amorphous 10:1:1 indium-gallium-zinc oxide, O atom (bonded to 2 In and 1 Ga; 2.85 Å from the defect) at interstitial H (charge -1; as a hydroxyl; nearest metals In at 2.7 Å, In at 2.8 Å, In at 2.8 Å, In at 3.0 Å and In at 3.0 Å) by r²SCAN (remark: such values missed their lab check; a learned potential made the glass; metals trap two of the electrons, and in HSE06 such forms are almost never as stable as charge +1; includes a lasting rearrangement of the glass) → ¹⁷O C_Q 5.11 MHz, asymmetry parameter of the nuclear quadrupole interaction 0.42
elementary step AlHCl* + * → AlH* + Cl* on NiAl(100) with Al termination by r2SCAN+rVV10//rev-vdW-DF2 (remark: the same calculation in rev-vdW-DF2 missed its lab check; an earlier saddle may be higher) → intrinsic activation energy of the surface step, from the adsorbed reactant 0.35 eV
NbP in I41md, unsupported (112) film with a thickness of 1.09 nm, made, 10-atomic-layer slab, asymmetric termination, ordered Cl adsorption on the Nb-terminated top side at a coverage of 3.4 × 10¹⁴ atoms/cm² by RPBE on rescaled r2SCAN geometries (remark: functionals differ widely on its moments) → density of states at the Fermi energy per conductor atom 0.537 states/(eV atom)
[CuBr2(H2O)3](aq), doublet, square-pyramidal by ωB97M-V/SMD//B3LYP-D4 with no outer waters → Wiberg bond order of the Cu–Br bond 0.33, smallest Wiberg bond order among the Cu–OH2 bonds 0.06, largest Cu–O(water) Wiberg bond index 0.17